Computed values

hybrid DFT (HSE06) gives threefold-coordinated oxygen vacancy in a 5 nm HfO2 film on 3.35 nm of SiO2 a binding energy of 0.000 eV.